DFT results

cubic Li2S, neutral H at an interstitial site, 48 atoms per supercell; PBEsol (remark: doubtful); computed largest energy gap near the Fermi level 1.566 eV
(100)-oriented tetragonal HfO2 surface, slab thickness = 3.5 Å; PBE+rVV10L; valence band maximum below the vacuum level 6.00 eV